DFT results

PBE gives the (0 1 0) polar orthorhombic zirconia surface (10.2 Å slab) a mean nearest-neighbour distance of 2.070 Å, a slab thickness d between the centres of the outermost atoms of 9.405 Å and a shortest nearest-neighbor distance of 1.973 Å. LDA gives rhombohedral ordered Mg0.25Cd0.75Te (R3m) a theoretical min. direct gap of 0.908 eV. PBE+D3(BJ) gives a nanosheet of monoclinic Hf3S4Se2 (C2/m) (2-layer stack) a mean nearest-neighbour distance of 2.563 Å, a geometric thickness (center to center of the outermost atoms) of 9.189 Å and a mean interlayer spacing ⟨d⟩ of 5.922 Å. PBE gives the (1 0 0) face of tetragonal CdZn2S3 (cadmium zinc sulfide) (I-4m2) (7.9 Å slab) an E_surf of 0.37 J m-2. PBEsol gives the (010) surface of Hf2TiC3 (Cmmm) (20.3 Å film) an E_surf of 1.93 J m-2. r2SCAN gives P substituting for C (site 2 of 3) in Zr2W2C3 (R3m) (1 in 12) a lattice constant a of 3.217 Å, a unit-cell parameter c of 30.71 Å, a mean dopant-site bond length (CN = 6) of 2.443 Å and a per-atom volume change ΔV/V_0 of 3.319 %. PBEsol gives the (0001) rhombohedral ordered Sn0.5Ge0.5 surface (R-3m) (7.1 Å thick hydrogen-passivated film) an ionization potential (IP) of 4.58 eV. PBE predicts that a (110) film of BeOs2Si (about 8 Å thick (on the ordered crystal's own axes), with Cd for the outermost Be) has an E_vac − E_F of 4.36 eV. PBEsol predicts that Sc at the Mo position (Sc_Mo) in a sheet of MoS3SeW (25% Sc substitution) (remark: doubtful) has an E_vac − E_F of 5.74 eV. PBEsol predicts that the (1 1 0) face of monoclinic VWSi4 (vanadium tungsten silicide) (C2/m) (8.8 Å slab) has an E_surf of 2.54 J m-2. PBE predicts that a neutral Pt-site vacancy (V_Pt) in a sheet of PtPdS4 (platinum palladium sulfide) (periodic cell with 36 atoms) has a theoretical largest spacing between adjacent energy levels near the Fermi level of 0.535 eV and a theoretical highest occupied to lowest unoccupied eigenvalue gap of 0.535 eV. PET-OMat-S (machine-learned potential) gives Cd at the Zn position (Cd_Zn) in rhombohedral intermetallic Mg2Cu3Zn (R-3m) (1 in every 4 substituted) a ΔE_sub of 0.64 eV. PBE gives Ge substituting for Zr in K2ZrWO6 (P4/mmm) (1 in 4) (remark: doubtful) a DOS near E_F (about ±0.4 eV) of 0.077 states/eV per atom. PBE+D3 gives a neutral Ga vacancy (next to 1 Ga, 2 S and 1 Se) in a sheet of Ga2SeS (36-atom cell) (remark: doubtful) an ionization potential (IP) of 5.74 eV. PBE+D4 predicts that the (0001) face of rhombohedral GaInO3 (gallium indium oxide) (R-3) (14.1 Å slab) has a CBM depth below vacuum of 4.35 eV. SCC-DFTB (tight binding) gives the (10-10) surface of hcp Ag (P63/mmc) (14.9 Å film) a DOS near E_F (about ±0.2 eV) of 0.319 states/eV per atom. RPBE+D3 predicts that the (1 1 0) chalcopyrite copper gallium telluride surface (I-42d) (8.5 Å slab) has a CBM depth below vacuum of 3.73 eV. PBEsol+U gives Zn substituting for Cu in CsCuO2 (Cmcm) (25% Zn) a net spin magnetisation per cell of 1 Bohr magnetons and a highest spin moment of any atom of 0.225 Bohr magnetons. PBE predicts that a neutral Al vacancy (site 2 of 5) in TaMnAl10 (P312) (36-atom cell, from the pure elements) (remark: doubtful: it includes the strain energy of another functional's geometry) has a formation enthalpy of 1.36 eV. HSE06@PBE predicts that SnSeS (P1) has a theoretical min. direct gap of 1.653 eV. r2SCAN predicts that hexagonal ordered Rb0.5K0.5Ba3 (P-6m2) has a lattice constant a of 9.246 Å and a unit-cell parameter c of 7.662 Å. HSE06 predicts that a nanosheet of ordered GeSe0.5S0.5 has a CBM depth below vacuum of 2.98 eV. PW91 predicts that the (10-10) face of trigonal LuF3 (lutetium fluoride) (P-3m1) (16.5 Å slab) (remark: doubtful: it includes the strain energy of another functional's geometry) has an E_surf of 0.12 J m-2. PBEsol gives orthorhombic Ti2NbC3 (titanium niobium carbide) (Immm) a calculated density of 6.042 g/cm^3, a mean nearest-neighbour distance of 2.157 Å, a lattice constant a of 3.078 Å, a b-axis lattice constant of 4.348 Å, a unit-cell parameter c of 9.229 Å and a mean Ti–neighbor distance (6 nearest neighbors) of 2.168 Å.